First-principles data

PW6B95-D3(BJ)//ωB97X-D3(BJ) predicts that the product complex of the gas-phase ligand exchange TiHCpCl2 + SiH4 → TiH2CpCl + SiH3Cl (singlet) (remark: not checked against measurements) has an enthalpy change from the free reactants at 298 K of 43.8 kJ/mol.
RPBE on r2SCAN geometries gives a sodium-on-aluminum substitution in Ni₂Al₃ (P3̄m1, trigonal) (the lowest of the inequivalent sites) (remark: not checked against measurements) a defect formation energy of dissolved Na, chemical potentials fixed by bulk Na and bulk Al of 2.92 eV.
HSE06 ΔSCF on r2SCAN geometries gives a hydroxyl's O at interstitial H (charge -1; with two electrons trapped on metals) in indium zinc oxide (amorphous, 1 In per 1 Zn) (remark: a learned potential made the glass; without the cell's charged background, about 0.2 eV higher per unit of positive charge; most sites may ionize in a larger cell; some sites aren't minima in HSE06; most sites include a lasting rearrangement of the glass; most sites are probably less stable than at charge +1) a mean O 1s core-level binding-energy shift over 30 sites (relative to the O mean in the defect-free film) of 1.04 eV, an O 1s core-level shift (CLS) from the mean O 1s BE of the defect-free film, minimum across 30 sites of 0.04 eV, an O 1s chemical shift with respect to the average O 1s binding energy in the defect-free film, highest of 30 sites of 1.79 eV, an O 1s XPS binding-energy shift from the element's average in the defect-free film (mean over the 4 sites 2-fold coordinated by In) of 0.95 eV, an average O 1s BE shift for the 8 sites with 2 In and 1 Zn nearest neighbors (vs. the O mean in the defect-free film) of 1.08 eV and an O 1s XPS binding-energy shift from the element's average in the defect-free film (mean over the 7 sites 3-fold coordinated by In) of 1.34 eV.
CCSD(T)//ωB97X-D3(BJ) predicts that gaseous FeCl(CO)3 (name: tricarbonylchloroiron) (remark: not checked against measurements; a ground state's spin is unsure) has a vertical ionization energy of 8.64 eV and a vertical electron affinity EA_v of 1.49 eV.
RPBE + harmonic transition-state theory on rescaled rev-vdW-DF2 geometries and vibrations gives outward diffusion of H at the ferromagnetic Co(0001) surface (the most weakly bound atom of an adsorbed layer of 10.5 H atoms/nm² (5 per cell), with the others left on the surface, from its most stable site up to 2.15 Å deep to that on the surface, no tunneling) (remark: not checked against measurements) a log₁₀(k/s⁻¹) at 200 °C of 11.0, a log₁₀(k/s⁻¹) at 300 °C of 11.4 and a log₁₀(k/s⁻¹) at 400 °C of 11.6.
HSE06 + one-dimensional multiphonon theory predicts that a ruthenium-on-indium substitution in zinc blende InP (net spin 1 μB at charge 0 and 2 μB at charge -1) (remark: other routes probably dominate; such values missed their lab check badly, and real capture can be far faster) has a direct nonradiative multiphonon electron capture cross section at T = 300 K, initial charge state 0 of 4.4e-20 cm², a direct nonradiative multiphonon electron capture cross section at T = 150 K, initial charge state 0 of 5.5e-20 cm², a direct nonradiative multiphonon electron capture cross section at T = 450 K, initial charge state 0 of 3.5e-20 cm², a nonradiative electron capture coefficient at 300 K, direct multiphonon emission, for a center initially in charge state 0 of 1.8e-12 cm³/s and a thermal activation energy of σ_n near 300 K, electron capture at q = 0 of -0.01 eV.
harmonic transition-state theory on rev-vdW-DF2 gives the surface reaction Hf(NH₃)F(ads) → Hf(NH₂)(HF)(ads) on HfN(100) with Hf/N termination (remark: this method missed its lab check on barriers; probably too high; no saddle, and the path may rise further; a reactant or product has no intact minimum) a base-10 logarithm of the forward reaction rate constant in s⁻¹ at 200 °C of -9.8, a base-10 logarithm of the forward reaction rate constant in s⁻¹ at 300 °C of -5.4 and a base-10 logarithm of the forward reaction rate constant in s⁻¹ at 400 °C of -2.4.
B3LYP-D4/C-PCM predicts that the third transition state in the aqueous oxidation of the Ge-Si bond of Ge(SiH3)(OH)F-SiH3 (a cluster model of SiGe) by HO2⁻ (3 further explicit waters, etchant at 1 mol/L, multistep oxidation; at this point: Ge-O forms, O-O breaks and H transfer) has a Ge(central)–Si(leaving) bond length of 2.896 Å, an unsigned wavenumber of the imaginary mode of 267 cm^-1, a forming Ge–O bond distance of 2.482 Å and a ∠(forming bond, bond to LG) of 36 deg.
RPBE ΔSCF on r2SCAN+rVV10 geometries predicts that an O atom (bonded to O, and to Ti of the surface; one of 2 alike) of intact adsorbed O2 on NH/TiN(111) (1 ML, bulk-continuation N sites) (coverage 1.08 per nm²) (remark: not checked against measurements; an idealized termination; a bond of the surface opens) has a work-function-corrected O 1s binding energy shift vs. O with 2 bonded H neighbours in H₂O vapour (Φ of the adsorbate-free surface added) of -6.51 eV.
scalar-relativistic PBE0 gives the Os–Hg pair (neutral atoms, isolated) (lowest electronic state found, relative to the separate atoms) (remark: not checked against measurements) a potential energy of interaction with the atoms 0.45 Å apart of 7967.3 eV, a potential energy of interaction with the atoms 0.5 Å apart of 5534.8 eV, a potential energy of interaction with the atoms 0.6 Å apart of 2850.9 eV, a potential energy of interaction with the atoms 0.7 Å apart of 1585.4 eV, a potential energy of interaction with the atoms 0.8 Å apart of 920.2 eV and a potential energy of interaction with the atoms 0.9 Å apart of 551.4 eV.
r2SCAN ΔSCF on r2SCAN+rVV10 geometries gives an O atom (in a molecule with no bond to the surface; bonded to C; one of 3 alike) of intact adsorbed tricarbonyl(2,3-dimethylbutadiene)ruthenium on hydroxylated α-Al₂O₃(0001) slab carrying 15.3 bridging OH groups per square nanometer of surface (coverage 0.73 per nm²) (remark: its lab check passed, but had no case like this) an O 1s core-level binding energy (CLBE, from the surface's pre-adsorption vacuum level, aligned to one measured peak) of 537.97 eV, a binding energy offset of the oxygen 1s photoemission peak from the substrate's own peak of 3.73 eV, an O 1s BE shift from the substrate line (initial-state part only) of 3.62 eV and a relaxation contribution to the O 1s chemical shift with respect to the substrate peak of 0.11 eV.
RPBE on r2SCAN geometries gives Rh on Nb's site in NbSi2 (P6222) (rich limits set by the pure elements or spontaneous vacancies, ignoring other compounds) (remark: not checked against measurements) a dissolution energy of Rh from bulk Rh (Nb-rich) of 0.92 eV and a dissolution energy of Rh from bulk Rh (Si-rich) of -0.66 eV.
HISS predicts that a Ga vacancy near the interface of SiO2 on the polar faces of GaN (5.9 Å into the GaN from interface 1, the Ga face, (0001), of GaN against SiO2, at a site bonded to 4 N, Fermi level at the VBM of GaN, against α-Ga) (remark: one site in one model; a broken-symmetry spin state; a hybrid's energy for a metal is a doubtful reference; not checked against measurements) has a formation energy for a defect charge of +1 of 6.74 eV.
r2SCAN meta-GGA predicts that the Cu-N pair (Cu on Mo's site and interstitial N) in Mo (Im3̄m, cubic) (108-site supercell) has a Cu–N distance in the lowest-energy configuration found of 1.92 Å.
DFT-LDA gives Si- and Sn-codoped o-HfO₂ (Pca2₁), Si at 3.12% and Sn at 3.12% of the cation sublattice (stress-free, one quasi-random Hf30SiSnO64 cell, uniform polarization reversal with oxygen crossing the cation planes, through Pbcm) (remark: not checked against measurements) a barrier height for polarization switching of 168.8 meV per formula unit, an energy difference between the reversed and initial states at fixed dopant positions of 1.6 meV per formula unit and a spontaneous polarization P_s (half the switched charge along c) of 73.0 μC cm⁻².
r2SCAN meta-GGA predicts that an O atom (bonded to 2 In and 1 Ga; 3.29 Å from the defect) at interstitial H (charge +1; as a hydroxyl; nearest metals Ga at 2.3 Å, In at 2.4 Å, Ga at 2.5 Å, In at 2.7 Å and Ga at 2.8 Å) in indium gallium oxide (amorphous, 1 In per 5 Ga) (remark: such values missed their lab check; a learned potential made the glass) has a ¹⁷O NMR quadrupolar coupling parameter C_Q of 4.77 MHz and an electric-field-gradient (EFG) asymmetry η of 0.28.